{"formula": "NiB(010)/WC(10-10) junction", "xc": "r²SCAN+rVV10", "work of separation [J/m²]": 3.28, "shortest distance across [Å]": 2.09, "contact potential [eV]": -0.312}
{"formula": "Ar(110)/tetragonal HfO2(100) junction, lattice match 3", "xc": "r²SCAN+rVV10", "work of separation [J/m²]": 0.187, "shortest distance across [Å]": 3.00, "interface dipole [eV]": -0.924}
{"formula": "F-43m GaAs(110) on Pnma SrSnO3(001)", "xc": "r²SCAN+rVV10", "work of separation [J/m²]": 1.40, "shortest distance across [Å]": 1.95, "interface dipole [eV]": 1.28}
{"formula": "LaSF(001)/Rb2TeCl6(110) junction", "xc": "r²SCAN+rVV10", "work of separation [J/m²]": 0.310, "shortest distance across [Å]": 2.54, "interface dipole [eV]": 0.444}
{"formula": "Hf3Te2(001)/Pd2B(010) junction, lattice match 2", "xc": "r²SCAN+rVV10", "work of separation [J/m²]": 0.949, "shortest distance across [Å]": 2.68, "contact potential [eV]": -0.495}
{"formula": "cubic TaN(100)/PrMg2(111) junction, lattice match 2", "xc": "r²SCAN+rVV10", "work of separation [J/m²]": 2.18, "shortest distance across [Å]": 2.24, "contact potential [eV]": -0.229}
{"formula": "I4/mmm In(101) on P63/mmc MnAs(10-11)", "xc": "r²SCAN+rVV10", "work of separation [J/m²]": 1.29, "shortest distance across [Å]": 2.83, "contact potential [eV]": 0.525}
{"formula": "PdSi(111)/Cu(110) junction, lattice match 4", "xc": "r²SCAN+rVV10", "work of separation [J/m²]": 2.83, "shortest distance across [Å]": 2.18, "contact potential [eV]": 0.269}
{"formula": "Cu(111)/NbBO4(110) junction", "xc": "r²SCAN+rVV10", "remark": "this method failed a lab check: work of separation", "work of separation [J/m²]": 1.04}
{"formula": "P21/m TaSe3(001) on Pca21 ZrO2(110)", "xc": "r²SCAN+rVV10", "remark": "this method failed a lab check: work of separation", "work of separation [J/m²]": 0.526}
{"formula": "Ga4GeO8(20-1)/WSe2(0001) junction", "xc": "r²SCAN+rVV10", "work of separation [J/m²]": 0.249, "shortest distance across [Å]": 3.02, "interface dipole [eV]": 0.823}
{"formula": "YAg(100)/ZnP2(001) junction", "xc": "r²SCAN+rVV10", "remark": "this method failed a lab check: work of separation", "work of separation [J/m²]": 2.17}
{"formula": "As2Se3(010)/PbZrO3(100) junction", "xc": "r²SCAN+rVV10", "work of separation [J/m²]": 0.507, "shortest distance across [Å]": 1.85, "interface dipole [eV]": 0.676}
{"formula": "Au(001) on LaAlO3(11−20) (rhombohedral perovskite structure)", "xc": "r²SCAN+rVV10", "remark": "this method failed a lab check: a work of adhesion's change between two substrates", "work of separation [J/m²]": 0.940, "work of adhesion (at most twice the metal's surface energy) [J/m²]": 0.935, "contact angle [degrees]": 109}
{"formula": "TiO2(101) [P42/mnm]/Te2O5(001) junction", "xc": "r²SCAN+rVV10", "work of separation [J/m²]": 1.42, "shortest distance across [Å]": 1.89, "interface dipole [eV]": -0.515}
{"formula": "WSe2(0001)/RbCl(100) junction", "xc": "r²SCAN+rVV10", "work of separation [J/m²]": 0.230, "shortest distance across [Å]": 3.56, "interface dipole [eV]": 0.299}
{"formula": "Zr(0001)/Cu2SiSe3(010) junction", "xc": "r²SCAN+rVV10", "remark": "this method failed a lab check: work of separation", "work of separation [J/m²]": 2.83}
{"formula": "Zr9S2(110)/Ca3GeO(100) junction", "xc": "r²SCAN+rVV10", "remark": "this method failed a lab check: work of separation", "work of separation [J/m²]": 1.73}
{"formula": "RbCl(110)/Sb2S3(100) junction", "xc": "r²SCAN+rVV10", "work of separation [J/m²]": 0.207, "shortest distance across [Å]": 3.12, "interface dipole [eV]": -0.582}
{"formula": "SrS(100)/SiC(110) [F-43m] junction", "xc": "r²SCAN+rVV10", "work of separation [J/m²]": 0.715, "shortest distance across [Å]": 2.37, "interface dipole [eV]": -2.23}
{"formula": "Ba2PbO4(001)/BaSnO3(110) junction, lattice match 2", "xc": "r²SCAN+rVV10", "work of separation [J/m²]": 0.705, "shortest distance across [Å]": 2.60, "interface dipole [eV]": -1.33}
{"formula": "R-3 SbI3(10-11) on R-3c IrF3(10-14)", "xc": "r²SCAN+rVV10", "work of separation [J/m²]": 1.38, "shortest distance across [Å]": 2.44, "interface dipole [eV]": -2.04}
{"formula": "P213 ZrOS(110) on P63/mmc MoSe2(0001)", "xc": "r²SCAN+rVV10", "work of separation [J/m²]": 0.295, "shortest distance across [Å]": 3.14, "interface dipole [eV]": 0.171}
{"formula": "Mg2Ge(111)/tetragonal BaTiO3(210) junction", "xc": "r²SCAN+rVV10", "work of separation [J/m²]": 1.24, "shortest distance across [Å]": 2.00, "interface dipole [eV]": 0.301}
{"formula": "TiSb2(110)/Cu(100) junction, lattice match 4", "xc": "r²SCAN+rVV10", "work of separation [J/m²]": 2.23, "shortest distance across [Å]": 2.41, "contact potential [eV]": 0.194}
{"formula": "Al2SiO5(101)–Pt(111) interface", "xc": "r²SCAN+rVV10", "remark": "this method failed a lab check: a work of adhesion's change between two substrates", "work of separation [J/m²]": 0.830, "work of adhesion (at most twice the metal's surface energy) [J/m²]": 0.828, "contact angle [degrees]": 127}
{"formula": "Mn3Ga(001)/FePt(001) junction, lattice match 2", "xc": "r²SCAN+rVV10", "work of separation [J/m²]": 5.24, "shortest distance across [Å]": 2.61, "contact potential [eV]": -0.283}
{"formula": "Hf2Si(101)/AlAs(110) junction", "xc": "r²SCAN+rVV10", "remark": "this method failed a lab check: work of separation", "work of separation [J/m²]": 1.79}
{"formula": "HfIr3(100)/TiC(100) junction", "xc": "r²SCAN+rVV10", "work of separation [J/m²]": 3.91, "shortest distance across [Å]": 2.05, "contact potential [eV]": 0.502}
{"formula": "MgF2(100)/BaS(100) junction", "xc": "r²SCAN+rVV10", "work of separation [J/m²]": 0.611, "shortest distance across [Å]": 2.53, "interface dipole [eV]": 1.87}
{"formula": "Pd4Se(001)/HfW2(100) junction", "xc": "r²SCAN+rVV10", "work of separation [J/m²]": 5.69, "shortest distance across [Å]": 2.61, "contact potential [eV]": 0.869}
{"formula": "ScN(100)/SnO2(100) junction", "xc": "r²SCAN+rVV10", "work of separation [J/m²]": 1.55, "shortest distance across [Å]": 2.04, "interface dipole [eV]": -2.48}